First-principles data

| crystal | system | method | remark | result |
|---|---|---|---|---|
| solid Ru(C7H7O)(C5H5) (C7H7O has SMILES CC([O-])=C1C=CC=C1) | molecular crystal, space group P21/c, 4 formula units per primitive cell | r²SCAN-D4//rev-vdW-DF2 | the same calculation in rev-vdW-DF2 missed its lab check on differences between like compounds | static sublimation energy (no vibrations) 104.1 kJ/mol; sublimation enthalpy at 298 K (estimated as the static energy minus 2RT) 99.2 kJ/mol; D4 dispersion part of the static sublimation energy 56.5 kJ/mol |
| solid Co(C5Me5)(cod) | molecular crystal, space group P21/c, Z = 4 in the primitive cell | rev-vdW-DF2 | this method missed its lab check on differences between like compounds; this functional's sublimation energies depend on the pseudopotentials | static sublimation energy (no vibrations) 111.0 kJ/mol; sublimation enthalpy at 298 K (estimated as the static energy minus 2RT) 106.0 kJ/mol; energy to separate the crystal into unrelaxed molecules 114.1 kJ/mol; energy change of a free molecule on relaxing from its shape in the crystal -3.1 kJ/mol |
| solid Cr(C5H4Me)2 | molecular crystal, space group P21/c, Z = 4 in the primitive cell | r²SCAN+rVV10//rev-vdW-DF2 | the same calculation in rev-vdW-DF2 missed its lab check on differences between like compounds | static sublimation energy (no vibrations) 98.5 kJ/mol; sublimation enthalpy at 298 K (estimated as the static energy minus 2RT) 93.6 kJ/mol |
| solid Ti(C5H4Me)2Cl2 | molecular crystal, space group Pnma, 4 formula units per primitive cell, hypothetical packing copied from the Hf analogue | PBE0-D4//rev-vdW-DF2 | the same calculation in rev-vdW-DF2 missed its lab check on differences between like compounds | static sublimation energy (no vibrations) 110.5 kJ/mol; sublimation enthalpy at 298 K (estimated as the static energy minus 2RT) 105.5 kJ/mol; D4 dispersion part of the static sublimation energy 101.3 kJ/mol |
| sublimation 1/2 Ga2(tBu)4(C2H6NO)2(s) → GaC10H24NO(g) (C2H6NO has SMILES CN(C)[O-]) | molecular crystal, space group P-1, Z = 2 in the primitive cell | r²SCAN-D4//rev-vdW-DF2 | the same calculation in rev-vdW-DF2 missed its lab check on differences between like compounds | static sublimation energy (no vibrations) 138.8 kJ/mol; sublimation enthalpy at 298 K (estimated as the static energy minus 2RT) 133.8 kJ/mol |
| solid Zr(C8H11)2Cl2 (C8H11 has SMILES Cc1c[c-](C)cc1C) | molecular crystal, space group C2/c, 2 formula units per primitive cell | r²SCAN+rVV10//rev-vdW-DF2 | the same calculation in rev-vdW-DF2 missed its lab check on differences between like compounds | static sublimation energy (no vibrations) 142.2 kJ/mol; sublimation enthalpy at 298 K (estimated as the static energy minus 2RT) 137.2 kJ/mol |
| solid Al(py)Br3 | molecular crystal, space group P21/c, Z = 4 in the primitive cell | PBE0-D4//rev-vdW-DF2 | the same calculation in rev-vdW-DF2 missed its lab check on differences between like compounds | static sublimation energy (no vibrations) 119.4 kJ/mol; sublimation enthalpy at 298 K (estimated as the static energy minus 2RT) 114.4 kJ/mol; D4 dispersion part of the static sublimation energy 92.7 kJ/mol |
| solid C11H23PSi (SMILES C[Si](C)(C)P1C2CCCC1CCC2) | molecular crystal, space group P21/c, Z = 4 in the primitive cell | PBE0-D4//rev-vdW-DF2 | the same calculation in rev-vdW-DF2 missed its lab check on differences between like compounds | static sublimation energy (no vibrations) 89.0 kJ/mol; sublimation enthalpy at 298 K (estimated as the static energy minus 2RT) 84.0 kJ/mol; D4 dispersion part of the static sublimation energy 104.6 kJ/mol |
| the sublimation 1/2 Ni2(C5H5)2(CO)2(s) → NiC6H5O(g) | molecular crystal, space group P-1, 4 formula units per primitive cell, an ordered model of a disordered crystal | rev-vdW-DF2 | this method missed its lab check on differences between like compounds; this functional's sublimation energies depend on the pseudopotentials | static sublimation energy (no vibrations) 175.6 kJ/mol; sublimation enthalpy at 298 K (estimated as the static energy minus 2RT) 170.6 kJ/mol |
| solid Ga(C12H22N3)(Me)2 (C12H22N3 has SMILES CN(C)Cc1ccc(CNC(C)(C)C)[n-]1) | molecular crystal, space group P21/c, 4 formula units per primitive cell, hypothetical packing copied from the Al analogue | PBE0-D4//rev-vdW-DF2 | the same calculation in rev-vdW-DF2 missed its lab check on differences between like compounds | static sublimation energy (no vibrations) 118.1 kJ/mol; sublimation enthalpy at 298 K (estimated as the static energy minus 2RT) 113.2 kJ/mol; D4 dispersion part of the static sublimation energy 114.3 kJ/mol |
| sublimation 1/2 Zr2(C8H14NO2)2(OiPr)6(s) → ZrC17H35NO5(g) (C8H14NO2 has SMILES COCCN=C(C)C=C(C)[O-]) | crystalline molecular solid, P-1 symmetry, primitive-cell Z = 1 | r²SCAN-D4//rev-vdW-DF2 | the same calculation in rev-vdW-DF2 missed its lab check on differences between like compounds | static sublimation energy (no vibrations) 153.9 kJ/mol; sublimation enthalpy at 298 K (estimated as the static energy minus 2RT) 148.9 kJ/mol |
| sublimation 1/2 Cu2(C10H21N2)2(s) → CuC10H21N2(g) (C10H21N2 has SMILES CCC(C)N=C(C)[N-]C(C)CC) | C2/c molecular crystal, primitive cell of 2 formula units, disorder represented by an ordered model | r²SCAN-D4//rev-vdW-DF2 | the same calculation in rev-vdW-DF2 missed its lab check on differences between like compounds; the crystal's structure is less sure, from a coarse mesh | static sublimation energy (no vibrations) 301.0 kJ/mol; sublimation enthalpy at 298 K 295.4 kJ/mol |